| compound | case | theory | remark | largest spin moment on one atom [μB] |
|---|---|---|---|---|
| monoclinic NbInO4 | substitutional Se on the In site (SeIn), 1 in 4 | HSE06 | doubtful: the result may have an error that comes from the set-up or the analysis | 0.250 |